production of OAc⁻ plus Rh(OAc) by dissociative attachment of a free electron to vapor-phase Rh(OAc)₂; ωB97M-V//ωB97X-D3(BJ) (remark: not checked against measurements); thermodynamic threshold energy at 0 K: 0.82 eV
F_O substitution in the W(110)/amorphous SiO₂/W(110) sandwich containing 1.8 extra O per nm², site in the amorphous SiO₂ film with 2 Si bonds, 9.6 Å from the electrode's outermost plane at interface 1, 8.8×10¹³ cm⁻²; HSE06 (remark: one site in one model; the defect moves or rebonds away from this site; not checked against measurements); defect formation energy for electrons exchanged with the electrode Fermi level, with respect to F₂ and O₂ molecules: 2.00 eV
gas-phase reaction WF6 + Si(NH2)4 → W(NHSi(NH2)3)F5 + HF, second reactant: a molecular model of an amino group; surface modeled: silicon nitride; ωB97X-D3(BJ); W–F interatomic distance for the bond that reacts in the first reactant: 1.84 Å; Mayer bond order in reactant 1 of the W–F bond involved in the reaction: 1.09; Hirshfeld partial charge on the W atom of the first reactant: 0.99 e; length of the hydrogen–nitrogen bond that reacts in the second reactant: 1.01 Å; Mayer bond order (MBO) of the reactive H–N bond in the second reactant: 0.95
α-Al2O3 (space group R-3c), Si on Al's site next to interstitial H, charge +1, spin 1/2, about C1 symmetry, nucleus: H with 2 Al at 1.91 to 1.96 Å and 6 O at 2.01 to 2.06 Å, part of the defect and with the most spin; r²SCAN on HSE06 geometries (remark: this charge is never the stable one); isotropic ¹H HFCC a_iso: 1441 MHz; T(¹H) (A∥ = A_iso + 2T): 8.42 MHz; spin density integrated over the atom's Voronoi cell: 0.655 electrons
non-crystalline InGaZnO₄ formed by cooling at 3 kelvin per picosecond, Zn atom (bonded to 4 O; 3.81 Å from the defect) at interstitial H (charge -1; as a hydroxyl; nearest metals Ga at 2.4 Å, Zn at 2.5 Å, Ga at 2.5 Å, Zn at 2.7 Å and Zn at 2.8 Å); r²SCAN (remark: such values missed their lab check; a learned potential made the glass; it may ionize in a larger cell; metals trap two of the electrons, and in HSE06 such forms are almost never as stable as charge +1; includes a lasting rearrangement of the glass; the sign means little, as η is near 1); nuclear quadrupole coupling constant C_Q of ⁶⁷Zn: 15.0 MHz; EFG asymmetry parameter η: 0.94
an antiparallel bilayer of SnS2 sliding from AbC AcB to AbC BaC stacking, at -4% biaxial strain, sites lettered from the bottom, anions in capitals; optB86b-vdW (remark: not checked against measurements; sensitive to the choice of valence shells); interlayer binding energy E_b: 20.47 meV/Å^2; sliding energy barrier: 14.31 meV per unit cell; sliding barrier per area ΔE/A: 1.332 meV/Å^2; peak interlayer shear stress τ_max: 331 MPa
first intermediate in the aqueous cleavage of the Si-N bond of SiH(OH)2-NHSiH3 (a cluster model of silicon nitride) by F⁻, 3 further explicit waters, etchant at 1 mol/L, associative path; at this point: adduct; B3LYP-D4/C-PCM; silicon–nitrogen separation along the bond to the leaving group: 1.754 Å; internuclear separation R(Si–F) of the new bond: 1.785 Å; angle θ between the newly formed bond and the bond to the leaving group (LG): 87 deg
bare Ru(0001), O atom (bonded to H and C, and to Ru of the surface) of intact adsorbed CF3COOH, coverage 0.99 per nm²; RPBE ΔSCF on r²SCAN+rVV10 geometries (remark: not checked against measurements); ΔBE(O 1s) vs. O bonded to H and C in CF₃COOH(g), bare-surface work function added: -3.80 eV
TiN(100) + 5.6 O/nm² (adsorbed on the bare surface), 0.71 nm^2 surface supercell; rev-vdW-DF2//r²SCAN+rVV10 (remark: a rebuilt layer, which a real surface needn't reach); E_vac − E_F: 4.93 eV; work function change relative to the unmodified surface: 1.74 eV
the reaction Al(acac)* → Al* + acac* on Al/Rh-terminated RhAl(110), acac: acetylacetonate; r²SCAN+rVV10//rev-vdW-DF2 (remark: the same calculation in rev-vdW-DF2 missed its lab check; the saddle has no imaginary mode on a rigid slab; the barrier may be too low, as DFT didn't follow the whole path; DFT didn't follow the whole path); forward activation barrier from the adsorbed reactant: 2.49 eV
SiCl₄ on Cu(111); rev-vdW-DF2; longest Cl-Si bond length in the adsorbate: 2.04 Å
cyclo[CCH₂CHCHCHCHCHCH]* to cyclo[CCHCHCHCHCHCHCH]* + H* over Al-terminated θ-CuAl₂(001); rev-vdW-DF2 (remark: this method missed its lab check); forward activation barrier from the adsorbed reactant: 1.15 eV
gas-phase reaction GeMe3(NHtBu) → GeMe3(NH2) + Me2C=CH2; ωB97M-V//PBE0-D3(BJ) (remark: not checked against measurements); heat of reaction at 298 K (ΔH, negative if exothermic): 61.7 kJ/mol; Gibbs energy change on reaction at 298 K and 1 bar: 5 kJ/mol; Gibbs energy change on reaction at 500 K and 1 bar: -35 kJ/mol; Gibbs energy change on reaction at 700 K and 1 bar: -75 kJ/mol
amorphous SiO_x network with stoichiometry x = 1.5 (represented by Si₄₄O₆₆), one H2O molecule, energetically preferred site in one glass model, centered 2.79 Å from the nearest atom of the unperturbed network, closest approach H–O at 2.07 Å, guest at rest; r²SCAN+rVV10 (remark: the glass is a bond-switching model); highest harmonic frequency of the guest (host atoms fixed): 3800 1/cm; harmonic wavenumber ν̃ of the 2nd highest guest mode in a rigid glass matrix: 3690 1/cm; 3rd highest harmonic normal-mode frequency of the gas species with the glass network fixed: 1610 1/cm; 4th highest harmonic normal-mode frequency of the gas species with the glass network fixed: 430 1/cm; 5th highest harmonic normal-mode frequency of the gas species with the glass network fixed: 360 1/cm; 6th highest harmonic normal-mode frequency of the gas species with the glass network fixed: 290 1/cm
breakdown of CHNH already adsorbed on Al/Ir-terminated IrAl(110) into CH* and NH*; optB88-vdW//rev-vdW-DF2 (remark: not checked against measurements); reaction energy with each species adsorbed separately: 0.24 eV
anatase titania (space group I4₁/amd, No. 141), Ir_Ti; r²SCAN (remark: the spin is unsure); number of unpaired electrons (q = +5): 0.0; number of unpaired electrons (q = +4): 1; number of unpaired electrons (q = +3): 2; number of unpaired electrons (q = +2): 3; number of unpaired electrons (q = +1): 2; number of unpaired electrons (q = 0): 1
amorphous SiO2 with 4.1 OH per nm², carrying the product of O-H* + RuCp2 → O-Ru(C5H5)* + CpH, H2 adsorbed, 1.45 nm² cell; optB88-vdW//r²SCAN+rVV10 (remark: not checked against measurements; one patch of a glass that a learned potential made; the precursor's own reaction is doubtful; the slab has a lower form); molecular adsorption energy, E(surface + molecule) − E(surface) − E(molecule): -0.32 eV
Ru monomer on bare InP(110); HSE06//r²SCAN+rVV10 (remark: the same calculation in r2SCAN+rVV10 missed its lab check on barriers; the adatom is metastable, as it's lower once it enters or rearranges the surface; it may sink or react before it hops; it lies within the top layers, so is no ordinary adatom); E_a for hopping along the fast-diffusion direction: 0.382 eV; activation energy for adatom hopping in the second easiest direction: 1.081 eV
gas-phase dissociative electron attachment e⁻ + Htfac → CF3C(OH)CHCO⁻ (rearranged) + CH3, parent molecule: trifluoroacetylacetone (enol); r²SCAN-D4//ωB97X-D3(BJ) (remark: not checked against measurements); thermodynamic threshold energy at 0 K: 0.10 eV
conversion of HF and SiHF₂(GeH₃) to SiF₃(GeH₃) and H₂ in an aqueous medium, 1 mol dm⁻³ in pure water, undissociated forms, no explicit solvent; PBE0-D3(BJ)/SMD//B3LYP-D4 (remark: checked against only a few measurements; the continuum hydrates HF too weakly); reaction Gibbs energy Δ_rG at 25 °C: -112.4 kJ/mol
CN(ads) → C(ads) + N(ads) over Al-terminated Al₃Ta (110); optB88-vdW//rev-vdW-DF2 (remark: not checked against measurements); reaction energy with each species adsorbed separately: 0.18 eV
BPSG (Si₂₈B₆P₄O₇₅ model, Si:B:P = 14:3:2), one HCl molecule, at the bottleneck of one simulation cell, centered 1.49 Å from the nearest atom of the unperturbed glass, shortest guest–host contact H···O 1.97 Å; PBE0-D3(BJ) on r²SCAN+rVV10 geometries (remark: not checked against measurements; the glass is a bond-switching model; for the intact gas, which may also react with the glass; the gas reacts beyond the saddle); gas permeation barrier, taken as the maximum insertion energy along the easiest path through the glass with respect to the free gas: 1.86 eV; bottleneck energy of the easiest diffusion path through the glass, relative to the most stable site: 2.41 eV
amorphous Si₃N₄ surface with 4.3 NH₂ nm⁻² and 4.3 NH nm⁻², reaction RuO4 → RuO4* (in which the surface's Si-N bond parts) at a full inhibitor layer of trichloro(propyl)silane (bound by Si(nPr)Cl3 + H* → SiC3H7Cl2* + HCl; 2.6 per nm²), surface cell area 1.16 nm², p = 10 Pa; transition-state theory on HSE06-D3(BJ)//r²SCAN+rVV10 (remark: not checked against measurements; from a constrained structure, not a true saddle; its edge-sharing tetrahedra may be unusually reactive; its electronic state is in doubt; one patch of a glass that a learned potential made; the slab has a lower form; with estimated vibrations); base-10 logarithm of the unimolecular rate constant from the adsorbed state in s⁻¹ at 250 °C: -29.1
Al_i in amorphous ZrSiO₄, E_F at midgap; HSE06 on r²SCAN geometries (remark: not checked against measurements; a learned potential made the glass); thermodynamically stable charge state: 3 e